We ran DFT (r2SCAN) on strontium- and tin-codoped wurtzite GaN, with 4.17% and 4.17% of cation sites occupied, respectively (fully relaxed, single Ga₄₄Sr₂Sn₂N₄₈ SQS) (remark: not checked against measurements) and found that its static dielectric constant perpendicular to c at fixed strain is 10.12 and its κ_33 (static, fixed strain) is 11.35.
We ran ωB97M-V//ωB97X-D3(BJ) on gaseous Ir(NMe2)2⁻ (anion of: bis(dimethylamido)iridium) and found that its ground-state spin multiplicity (2S + 1) is 1.
We ran ωB97M-V//ωB97X-D3(BJ) on the gas-phase dissociation W(vinyl)Cl5⁺ (rearranged) → W(vinyl)Cl4⁺ + Cl (remark: not checked against measurements) and found that its energy of dissociation at 0 K is 2.78 eV.
We ran DLPNO-CCSD(T)/CBS//B3LYP-D4 plus ωB97M-V/SMD solvation on Si–Si bond scission by OH⁻ in water for the silicon model cluster Si(OH)₃–SiH₃ (2 added explicit waters, c(etchant) = 1 mol/L, along the associative path) (remark: this method missed its lab check) and found that its ΔG‡ at 25 °C (maximum rise in G from the reactants or any prior minimum) is 51.3 kJ mol⁻¹ and its log₁₀(k_TST/s⁻¹) per bond (25 °C, [etchant] = 1 M) is 3.8.